compound & symmetry & theory & result \\
\hline
HgMo3Te2Se4 & P-6m2 & DFT-r2SCAN & ε∞ 13.97 \\
Hf2(CN2)N2 & P-3m1 & DFT-r2SCAN & ε∞ 5.95; lowest Γ-point optical vibrational wavenumber 116 1/cm; highest Γ-point phonon frequency including LO–TO splitting 2237 1/cm; average polar-mode frequency ⟨ω⟩ 212 1/cm \\
Ba2Sc2O5 & Pbam & DFT-r2SCAN & ε∞ 4.10; lowest Γ-point optical vibrational wavenumber 72 1/cm; highest Γ-point phonon frequency including LO–TO splitting 731 1/cm \\
BiAsSe3 & R3m & DFT-r2SCAN & ε∞ 21.13 \\